Computed values

| compound | method | ΔE_v (CuInS2 relative to BaTiO3) [eV] | ΔE_c (CuInS2 relative to BaTiO3) [eV] |
|---|---|---|---|
| I-42d CuInS2(101) on P4mm BaTiO3(110), fit 2 | r2SCAN+rVV10 with HSE06 band edges | 2.29 | 0.196 |